[r2SCAN+rVV10] Ag4Au5Cu in #10: DOS near EF (about ±0.2 eV) = 0.246 states/eV per atom
[GGA-PBEsol] V5Se4 in #87, +0.75% biaxial strain in the (001) plane: volume per atom = 15.5 Å³/atom
[r²SCAN] Cd3Zn5S6Te2 in P3m1: formation energy from the elements = -0.78 eV per atom
[HSE] Sc8BiSbTe6 in #42, +2% uniaxial strain along [010]: DOS near EF (about ±0.4 eV) = 0.469 states/eV per atom
[r2SCAN+D3(BJ)] In4TeSeS2 in P1: volume per atom = 29.9 Å³/atom
[PBEsol+D3(BJ)] C7H7NO2S4 in #14, at 1 GPa: electron effective mass = 3.26 m0
[HSE] GaAl4N5 in #87, -3% uniaxial strain along [100]: calculated minimum direct band gap = 5.384 eV, harmonic mean of the directional hole effective masses = 0.574 m0, energy relative to the unstrained structure = 10.30 meV atom⁻¹, applied uniaxial stress (σ > 0 for tension) = -13.74 GPa
[GGA-PBEsol] wurtz-stannite MgCu2SiS4, +1% biaxial strain in the (001) plane: harmonic mean of the directional hole effective masses = 0.751 m0, energy relative to the unstrained structure = 1.516 meV atom⁻¹, mean in-plane stress σ∥ (positive = tensile) = 1.415 GPa
[DD-r2SCANH] Pb2HfSnO6 in #123: optical absorption threshold at 10 per micron = 4.806 eV, power reflection coefficient at 589 nm = 15.80 %, index of refraction at 589 nm = 2.319, optical constant k at λ = 589 nm = 0.000, index of refraction at 193 nm = 2.495, optical constant k at λ = 193 nm = 1.570
[HSE] Pt5Au3 in #166 (remark: doubtful): DOS near EF (about ±0.2 eV) = 0.535 states/eV per atom
[r²SCAN] SnPb5S2Se4 in #12 (remark: doubtful): electron effective mass = 0.14 m0
[r²SCAN] NaTiS2 in #164, at 10 GPa: DOS near EF (about ±0.2 eV) = 0.510 states/eV per atom, average electron speed at the Fermi level = 3.663 10⁵ m/s
[rVV10] C4H3BrN2 in #14, at 1 GPa (remark: without LO-TO splitting): highest phonon wavenumber at q = 0 (without LO–TO splitting) = 3096 1/cm
[HSE] Hf2Pd3Ag in #99: calculated electronic band gap = 0.00 eV
[r²SCAN] NaCl-type NpS (remark: doubtful; without LO-TO splitting): highest phonon wavenumber at q = 0 (without LO–TO splitting) = 267 1/cm
[r2SCAN+D3(BJ)] Sb2Te3 in #164, +2% uniaxial strain along [1-100]: energy relative to the unstrained structure = 2.298 meV atom⁻¹, applied uniaxial stress (σ > 0 for tension) = 1.126 GPa